{"formula": "cubic tantalum", "sg": "Im-3m", "case": "randomly distributed Ar_Ta substitutional defects, c = 3.0/100 per lattice site", "xc": "PBEsol", "remark": "many defects may have changed form on relaxing", "typical Ar–Ar NN distance [Å]": 4.82, "typical shortest Ar–Ta distance for each Ar atom [Å]": 2.59, "typical Ta–Ta NN distance [Å]": 2.79}